First-principles data

## CsFO7P2Si in No. 4, Ga(Si), 1 out of 4
r²SCAN results
M_tot per cell: 1 Bohr magnetons
largest local magnetic moment (spin contribution): 0.097 Bohr magnetons

## K2PtTe2 in C2/m, Sb substituting for Te, 1 in 14
r2SCAN+D3(BJ)-ATM results
M_tot per cell: 1 Bohr magnetons
largest local magnetic moment (spin contribution): 0.241 Bohr magnetons

## NiAs-type ScTe in P63/mmc, Mn substituting for Sc, 1 in 18
PBEsol results
remark: doubtful
M_tot per cell: 3.47 Bohr magnetons

## Sr6SiSn2 in P31m, neutral Sn vacancy, 27-atom cell
LAK results
M_tot per cell: 2 Bohr magnetons
largest local magnetic moment (spin contribution): 0.059 Bohr magnetons

## K3NaCu2As2 in Pm, neutral As interstitial, 32-atom cell
SCAN0 results
M_tot per cell: 1 Bohr magnetons
largest local magnetic moment (spin contribution): 0.176 Bohr magnetons

## Cl6LiNa2Sc in No. 146, Vac(Sc)^{×}, supercell of 40 atoms
mBJ results
M_tot per cell: 3 Bohr magnetons
largest local magnetic moment (spin contribution): 0.523 Bohr magnetons

## orthorhombic SiS2 in Ibam, Fe substituting for Si, 1 in 16
PBEsol+SOC results
M_tot per cell: 3.984 Bohr magnetons
largest local magnetic moment (spin contribution): 2.886 Bohr magnetons
largest absolute orbital contribution to an atom's magnetic moment: 0.043 Bohr magnetons

## cubic diindium trioxide, Au(In) (site 1 of 2), 1 out of 16
optB88-vdW results
M_tot per cell: 1.945 Bohr magnetons
largest local magnetic moment (spin contribution): 0.802 Bohr magnetons

## X2-yttrium oxyorthosilicate, Pb(Y) (6-fold site), 1 out of 8
r²SCAN results
M_tot per cell: 1 Bohr magnetons
largest local magnetic moment (spin contribution): 0.270 Bohr magnetons

## Al6N5P in No. 157, C(P), 1 out of 6
GAM results
M_tot per cell: 0.999 Bohr magnetons
largest local magnetic moment (spin contribution): 0.263 Bohr magnetons

## GdRbTe4 in No. 125, Sr(Gd), 1 out of 4
PBEsol results
remark: doubtful
M_tot per cell: 20.62 Bohr magnetons
largest local magnetic moment (spin contribution): 6.961 Bohr magnetons

## ordered ZnS0.125Se0.875 in No. 1, Fe(Zn) (site 3 of 6), 1 out of 24
PBEsol results
M_tot per cell: 4 Bohr magnetons
largest local magnetic moment (spin contribution): 3.183 Bohr magnetons

## F6Li2MgMn in No. 146, Cd(Li) (site 1 of 2), 1 out of 8
r2SCAN+rVV10 results
M_tot per cell: 21 Bohr magnetons
largest local magnetic moment (spin contribution): 4.395 Bohr magnetons

## lithium antimony hexafluoride in No. 148, Zn(Li), 1 out of 4
HSE06 results
remark: doubtful
M_tot per cell: 0.000 Bohr magnetons
largest local magnetic moment (spin contribution): 0.000 Bohr magnetons

## Ba4O10Ti3 in No. 42, H(O) (site 2 of 4), 1 out of 20
r²SCAN results
remark: doubtful: the moment doesn't fit the electron count, so bands are partly filled on this k-mesh
M_tot per cell: 0.625 Bohr magnetons
largest local magnetic moment (spin contribution): 0.121 Bohr magnetons

## InO3Sc in No. 148, Cl(O), x_Cl = 16.7%
PBEsol results
remark: doubtful
M_tot per cell: 0.260 Bohr magnetons
largest local magnetic moment (spin contribution): 0.097 Bohr magnetons

## ordered CdSe0.5Te0.5 in No. 26, As(Se), 1 out of 8
r2SCAN+D3(BJ)-ATM results
remark: doubtful
M_tot per cell: 0.305 Bohr magnetons
largest local magnetic moment (spin contribution): 0.078 Bohr magnetons

## AlAs6In6P in No. 44, Si(As) (site 3 of 3), 1 out of 12
r2SCAN+D4 results
remark: doubtful
M_tot per cell: 0.408 Bohr magnetons
largest local magnetic moment (spin contribution): 0.065 Bohr magnetons

## GaAl7P4As4 in P1, neutral P vacancy (site 1 of 4), 32-atom cell
PBEsol results
remark: doubtful
M_tot per cell: 0.333 Bohr magnetons
largest local magnetic moment (spin contribution): 0.032 Bohr magnetons

## hafnium germanate in No. 88, Mg(Hf), 1 out of 4
WC results
M_tot per cell: 2 Bohr magnetons
largest local magnetic moment (spin contribution): 0.208 Bohr magnetons

## AsGa3NP in No. 156, Vac(As)^{×} (site 1 of 2), supercell of 36 atoms
HSE06 results
remark: doubtful
M_tot per cell: 1 Bohr magnetons

## Ca3F2Sn in No. 63, Vac(Sn)^{×}, supercell of 24 atoms
r²SCAN results
M_tot per cell: 2 Bohr magnetons
largest local magnetic moment (spin contribution): 0.042 Bohr magnetons

## Cd5S5TeZn in No. 156, Vac(Cd)^{×} (site 5 of 5), supercell of 36 atoms
PBEsol results
remark: doubtful
M_tot per cell: 0.109 Bohr magnetons
largest local magnetic moment (spin contribution): 0.020 Bohr magnetons

## Al2O7Rb2Sb2 in No. 164, H(O) (5-fold site), 1 out of 14
LAK results
M_tot per cell: 1 Bohr magnetons
largest local magnetic moment (spin contribution): 0.296 Bohr magnetons